According to PBEsol, monoclinic Ac1 Cu1 F6 (C2/m) (P = 2.5 GPa) has a net magnetic moment of 0.00 μB/atom.

At the r2SCAN-L level, cubic Co1 Ge1 Ir1 Mn1 (F-43m) (P = 3 GPa) shows a net magnetic moment of 1.25 μB/atom.

At the vdW-DF-C09 level, tetragonal Fe1 Ir3 (P4/mmm) (+1.5% (001) biaxial strain) shows a net magnetic moment of 0.00 μB/atom.

At the BLYP level, orthorhombic Co1 Hf2 Ir1 Si4 Zr2 (C222) shows a net magnetic moment of 0.11 μB/atom.